First-principles data

## SrAuBi2, slab model of the (100) surface, thickness ≈ 7 Å, indices referred to the ordered cell, Eu substituted for the outermost Sr
DFT (r2SCAN) results
total magnetic moment per atom: 1.2 Bohr magnetons per atom